Computed values

Q: What does WC give for tetragonal barium calcium gallium oxide (Ba2CaGaO) in P4/mmm (remark: doubtful: the cell and its end members may not have kept one structure)?
A: The mixing energy relative to Ca3GaO and Ba3GaO in the Pm-3m structure is 4.297 meV per atom.